Task: estimate the r2SCAN meta-GGA result for Gd4GaSbS9 in Aea2.
Answer: distance between the nearest gallium and sulfur atoms 2.27 angstrom, distance between the nearest antimony and sulfur atoms 2.45 angstrom and distance between the nearest gadolinium and sulfur atoms 2.71 angstrom

Task: estimate the r²SCAN+rVV10 result for C12H22B12Cl12N4 in P-1, triclinic.
Answer: computed smallest direct gap 3.93 eV